HSE06 run on CaGa2S4 (space group Fddd), (010) surface, ending in S over Ga, from the bulk band edges finished: electron affinity χ = 3.3 eV
r2SCAN run on Ta0.5Fe1.5B (space group I4/mcm), random alloy finished: average magnitude of the local Fe spin moment (atomic spheres) = 2.38 Bohr magnetons, average magnitude of the local Ta spin moment (atomic spheres) = 0.10 Bohr magnetons, average magnitude of the local B spin moment (atomic spheres) = 0.08 Bohr magnetons
r2SCAN with HSE06 band edges run on ordered CaHf0.5Zr0.5O3 (space group P21/c, No. 14), vacant calcium site (Va_Ca) finished: unpaired electron number in the q = +3 state = 1, unpaired electron number in the q = +2 state = 0.00, unpaired electron number in the q = -1 state = 1, unpaired electron number in the q = -2 state = 0.00
r2SCAN run on (01-12)-oriented Ni2YLaP2 surface (space group P-3m1, No. 164), top layer Ni, then P finished: work function = 3.2 eV
r2SCAN+rVV10 with HSE06 band edges run on In2BaSe4 (space group Fddd, No. 70), indium antisite on the selenium site (In_Se), Wyck. 32h, x/a = 0.02, y/b = 0.09, z/c = 0.75, allowed chemical potentials that minimize the defect's E_f (remark: further charges may be stable) finished: formation energy with the Fermi level at midgap = 1.38 eV
r2SCAN run on In2La (space group Imma, No. 74), neutral vacant indium site (Va_In), In-rich conditions finished: unrelaxed defect formation energy = 1.91 eV, change in net magnetisation = -0.3 Bohr magnetons
r2SCAN+rVV10 run on BeTlNaF4 (space group P21/m, No. 11) finished: layer exfoliation energy = 21.0 meV/Å^2, exfoliation energy = 40 meV per atom, ionization potential of the 2D sheet = 6.95 eV
r2SCAN run on zirconia (space group P21/c, No. 14), interstitial zinc (Zn_i) diffusion, monoclinic, neutral finished: E_m (along [0 1 0] and possibly other directions) = 2.67 eV, upper limit of the migration energy for three-dimensional diffusion = 2.82 eV